gaseous Hf(NMe2)2 by PBE0-D3(BJ) → electric dipole moment 1.22 D, E(HOMO) -4.33 eV, calculated HOMO–LUMO gap 3.31 eV, zero-point vibrational energy 425.6 kJ mol⁻¹, standard-state entropy at 298 K 428 J/(mol K), calculated harmonic wavenumber of the strongest IR absorption band 3026 cm-1
zinc-blende SiGe, pair made of an O interstitial defect and an O interstitial defect, an ordered alloy, charge 0, atom: O with 1 Si at 1.62 Å and 1 Ge at 1.84 Å, part of the defect by PBEsol ΔSCF on r²SCAN geometries (remark: such values missed their lab check; one k-point can split like atoms by about 0.3 eV) → O 1s core-level binding energy shift relative to interstitial O in charge state 0 -0.02 eV
the aqueous cleavage of the Si-N bond of Si(OH)3-NHSiH3 (a cluster model of silicon nitride) by H2SO4, 3 further explicit waters, etchant at 1 mol/L, its parts already together, associative path by ωB97M-V/SMD//B3LYP-D4 (remark: this method missed its lab check; ωB97M-V's Si-N barriers are far below those from measured etch rates) → electronic part (gas phase) of the Gibbs activation barrier at 25 °C -108.3 kJ mol⁻¹, continuum solvation component of the Gibbs free energy barrier at 25 °C 59.5 kJ mol⁻¹, ΔZPVE term in ΔG‡ (25 °C) 17.4 kJ mol⁻¹, thermal enthalpy contribution to ΔG‡ at 25 °C -4.3 kJ mol⁻¹, −TΔS‡ at 25 °C 64.7 kJ mol⁻¹
diamond cubic Si [Fd-3m], C on Si's site next to a vacancy of Si, charge +1, spin 1/2, about C3v symmetry, nucleus: Si with 4 Si at 2.35 to 2.36 Å, 4.06 Å from the atom with the most spin, mean of 3 alike by PBEsol on HSE06 geometries (remark: sensitive to the k-mesh; the isotropic part lacks core polarization) → isotropic hyperfine interaction with the ²⁹Si nucleus 2.37 MHz, ²⁹Si dipolar hyperfine coupling T (A∥ = a_iso + 2T) -0.87 MHz
amorphous Ga2O3, Ga atom (neighbours O at 1.90, 1.92, 1.95 and 1.98 Å; H at 1.57 Å; nearest metal Ga at 2.83 Å; 1.57 Å from the defect) at interstitial H (charge -1; as H on metal; nearest metals Ga at 1.6 Å, Ga at 2.3 Å, Ga at 2.6 Å, Ga at 2.7 Å and Ga at 3.1 Å) by HSE06 ΔSCF on r²SCAN geometries (remark: not checked against measurements; a learned potential made the glass; usually not the lowest form at this charge; includes a lasting rearrangement of the glass; without the cell's charged background, about 0.2 eV higher per unit of positive charge) → Ga 2p BE shift vs. mean Ga BE of the defect-free film -0.48 eV
gas-phase reaction [InH2Cl]2 → 2 InH2Cl by ωB97M-V//PBE0-D3(BJ) (remark: not checked against measurements) → dissociation enthalpy (T = 298 K) 131.2 kJ mol⁻¹, reaction Gibbs free energy at 298 K and 1 bar 82 kJ mol⁻¹, reaction Gibbs free energy at 500 K and 1 bar 48 kJ mol⁻¹, reaction Gibbs free energy at 700 K and 1 bar 15 kJ mol⁻¹
a-InGaZnO4 model prepared by cooling at 270 K/ps, O atom (of a hydroxyl; neighbours Ga at 1.93 Å (which has 4 O), In at 2.35 Å (6 O); H at 0.975 Å; 0.97 Å from the defect) at interstitial H (charge +1; as a hydroxyl; nearest metals Ga at 2.4 Å, In at 2.6 Å, In at 2.8 Å, Zn at 2.9 Å and Ga at 3.1 Å) by r²SCAN (remark: not checked against measurements; a learned potential made the glass; without the cell's charged background, about 0.2 eV higher per unit of positive charge; with the core hole its sign may differ) → ΔE_B(O 1s, initial state) with respect to the pristine-film O average 1.32 eV, initial-state O 1s core-level binding energy shift relative to the same atom in the defect-free structure 1.56 eV
pristine Ru(0001), reaction AlMe3 → AlMe2* + Me* (AlMe3 = trimethylaluminium) at a full inhibitor layer of butanethiol (bound by BuSH → C4H9S* + ½ H2; 5.7 per nm²), less one molecule per cell,, 1.57 nm² periodic slab, gas held at 10 Pa by transition-state theory on optB88-vdW//r²SCAN+rVV10 (remark: not checked against measurements; from a constrained structure, not a true saddle; the top may be a constrained point on the way into the layer; with estimated vibrations) → log10(k/s⁻¹) from the adsorbed state at 250 °C 10.9
conversion of H3PO4 and Si(OH)3(SiH3) to Si(OH)3(OP(O)(OH)2) and SiH4 in aqueous medium, purely implicit solvation in pure water, undissociated molecules at 1 M by ωB97M-V/C-PCM//B3LYP-D4 (remark: checked against only a few measurements) → free-energy change ΔG from reactants to products at 25 °C -128.1 kJ mol⁻¹
two-atom system of uncharged Tc and Ag in free space, lowest-energy state found, separate α and β spatial orbitals by scalar-relativistic r²SCAN → mean-square total spin ⟨S²⟩ at a distance of 0.35 Å 6.08, mean-square total spin ⟨S²⟩ at a distance of 0.4 Å 2.02, mean-square total spin ⟨S²⟩ at a distance of 0.45 Å 6.06, mean-square total spin ⟨S²⟩ at a distance of 0.5 Å 12.04, mean-square total spin ⟨S²⟩ at a distance of 0.6 Å 2.16, mean-square total spin ⟨S²⟩ at a distance of 0.7 Å 2.04
wurtzite GaN with Gd on 33.3% of the cation sites, (0001) film at +3% biaxial strain, one quasi-random Ga32Gd16N48 cell by HSE06 on r²SCAN+rVV10 geometries (remark: this method missed its lab check; 4f levels left out) → calculated electronic band gap (counting any defect levels) 2.60 eV
gas-phase ion-pair formation e⁻ + GeMe3(SiH3) → GeMe2(SiH3)⁺ + CH3⁻ + e⁻ by r²SCAN-D4//ωB97X-D3(BJ) (remark: not checked against measurements) → thermochemical onset at 0 K 9.75 eV